Calculated properties

SiF4/HfSi(210) adsorption system (Si-terminated surface, crystal axes chosen so that b < c < a); r²SCAN+rVV10//rev-vdW-DF2 (remark: the same calculation in rev-vdW-DF2 missed its lab check); adsorption energy E_ads (negative = bound) -0.50 eV; formation energy E_f with respect to gaseous HF, SiH4 and H2 -6.03 eV
α-cristobalite SiO2(101) slab bearing 4.9 single silanols (≡Si-OH) per square nanometer of surface, band of the O-H stretch of OH bonded to Hf and Si (one mode per cell) at the reacting site before the step Hf-O-H* + Zr(NMe2)4 → Hf-O-Zr(NMe2)3* + HNMe2 (earlier: HfCl4 binds at O-H and loses Cl as HCl, then H2O replaces the grafted group's Cl with OH, releasing HCl (three times)), A_cell = 1.6 nm²; rev-vdW-DF2; average interatomic distance in the bonds that stretch 0.979 angstrom
the aqueous cleavage of the Ge-N bond of GeF3-NHGe(OH)3 (a cluster model of the oxidised surface of a nitride of Ge) by H2O2 (keeping its O-O bond), 3 further explicit waters, etchant at 1 mol/L, associative path; r²SCAN-D4/SMD//B3LYP-D4 (remark: this method missed its lab check); Gibbs free energy of association of the separated reactants into the reactant complex at 25 °C 16.0 kJ mol⁻¹; ΔG‡(TS1) vs. separated reactants (Ge–O formation, 25 °C) 24.4 kJ mol⁻¹; G_rel of the 1st intermediate (adduct, T = 25 °C, referenced to separated reactants) -9.7 kJ mol⁻¹; free energy of intermediate 2 (an adduct) with respect to the isolated reactants at 25 °C -20.5 kJ mol⁻¹; Gibbs free energy change at 25 °C from the separated reactants to the third transition state (2 H transfers) -17.3 kJ mol⁻¹; Gibbs energy of the third reaction intermediate (adduct) minus the summed Gibbs energies of the individual reactants at 25 °C -40.5 kJ mol⁻¹
free-standing (001) slab of polar orthorhombic (Pca21) Hf0.5Zr0.5O2 with 6 cation layers, polar axis c, Hf and Zr in alternate planes, 1×2 cell, with 2 × (OH⁻ added on the positive face and H⁺ added on the negative face), doped with 1 Ge for Hf per 53 Å² cell, dopants in the outermost cation layer at the polarization's positive face; r²SCAN+rVV10 (remark: not checked against measurements); average change in bond vectors upon doping, cation layer 1 counted from the polarization-positive face 0.15 angstrom; average change in bond vectors upon doping, cation layer 2 counted from the polarization-positive face 0.07 angstrom; average change in bond vectors upon doping, cation layer 3 counted from the polarization-positive face 0.02 angstrom; average change in bond vectors upon doping, cation layer 4 counted from the polarization-positive face 0.01 angstrom; average change in bond vectors upon doping, cation layer 5 counted from the polarization-positive face 0.00 angstrom; average change in bond vectors upon doping, cation layer 6 counted from the polarization-positive face 0.00 angstrom
HfO2:Ca (Pca2₁, 6.25% cation-site substitution, 3.12% of O sites vacant for charge balance), (111) thin film, in-plane biaxial strain -2%, one Hf30Ca2O62 quasirandom supercell, homogeneous ferroelectric switching along the Pbcm path in which O²⁻ penetrates the cation planes; r²SCAN+rVV10; transition-state cell volume normalized per cation site 32.37 Å³; calculated electronic band gap (at the transition state) 3.90 eV
HfO2(001) (monoclinic, hydroxylated, bridging OH at 7.6 nm⁻²), surface Hf atom (bonded to 6 O, and to F of the adsorbate; 1.0 Å below the adsorbate-free surface's top heavy atom) beside reacted ClF3 (split into ClF2 (on Hf and O) and F (on Hf)), at a coverage of 0.95/nm²; HSE06 ΔSCF on r²SCAN+rVV10 geometries (remark: its lab check passed, but had no case like this; other products may be lower; less sure for a transition metal in a compound); Hf 4f7/2 binding energy shift relative to the substrate peak -0.15 eV
amorphous Ga-Zn oxide (Ga:Zn = 5:1), O atom (bonded to 3 Ga; 2.69 Å from the defect) at an O vacancy holding one H (charge -1; as H on metal; the missing O was bonded to 3 Ga; nearest metals Ga at 1.6 Å, Ga at 2.1 Å, Ga at 2.2 Å, Zn at 3.2 Å and Ga at 3.6 Å); HSE06 on r²SCAN geometries (remark: such values missed their lab check; a learned potential made the glass; metals trap two of the electrons); ¹⁷O C_Q 6.37 MHz
4H-SiC [P63mc, no. 186], N incorporated on the C sublattice neighboring O incorporated on the C sublattice, both defect sites at hexagonal (h) C positions, net magnetization 0 μB in charge state +3 and 1 μB in charge state +2; DD-r²SCAN (remark: the pair isn't bound at some charges; such values missed their lab check); structural relaxation energy of the q = +3 state from the atomic positions of the q = +2 state 1.20 eV; structural relaxation energy of the q = +2 state from the atomic positions of the q = +3 state 0.57 eV